## Zr3VS8 (R-3m, rhombohedral), nanosheet, 2L
r2SCAN+D3(BJ) results
net spin moment: 0.08 μ_B/atom

## Ge3Si6C (R3m, rhombohedral)
LDA results
density of states N(E) averaged over approximately E_F ± 0.2 eV: 0.082 states/eV per atom

## Ti6PdAu (Pm-3, cubic), copper replacing palladium (CuPd), site fraction 1/4
r2SCAN+SOC results
density of states N(E) averaged over approximately E_F ± 0.4 eV: 1.116 states/eV per atom

## Mn2Ni10AlGa3 (Amm2, orthorhombic)
MACE-MPA-0 (machine-learned potential) results
bulk modulus: 161 GPa

## Ta2NbW6Al3 (Immm, orthorhombic)
OFR2 results
remark: doubtful: it includes the strain energy of another functional's geometry
heat of formation: 0.13 eV per atom

## In6Ga2Te3Se3S2 (Cm, monoclinic)
r2SCAN+D3(BJ) results
computed energy band gap: 0.56 eV

## CaAgSeCl (R-3m, rhombohedral), cadmium replacing silver (CdAg), site fraction 1/8
r2SCAN+rVV10 results
remark: doubtful: the moment doesn't fit the electron count, so bands are partly filled on this k-mesh
total magnetization of the cell: 0.778 Bohr magnetons
largest local spin magnetic moment μ_spin: 0.142 Bohr magnetons

## LaBrI2 (Cmcm, orthorhombic)
LDA results
m_h* (harmonic average over directions): 0.636 m_e

## NbCo3Al2 (P4/mmm, tetragonal), germanium replacing aluminum (GeAl), site fraction 1/8
PBEsol results
density of states N(E) averaged over approximately E_F ± 0.4 eV: 0.567 states/eV per atom

## Ba2VN3 (Cmcm, orthorhombic), sulfur replacing nitrogen (S_N) (6-fold site), site fraction 1/18
HSE06 results
computed largest E_g near the Fermi energy: 0.958 eV
computed E_gap (HOMO-LUMO): 0.404 eV
total magnetization of the cell: 1 Bohr magnetons
largest local spin magnetic moment μ_spin: 0.284 Bohr magnetons

## PdCrO4 (I4_1md, tetragonal)
r2SCAN+rVV10 results
computed energy band gap: 0.00 eV

## CaCuO2 (P4/mmm), neutral O interstitial, 32-atom cell
LDA results
density of states N(E) averaged over approximately E_F ± 0.4 eV: 0.302 states/eV per atom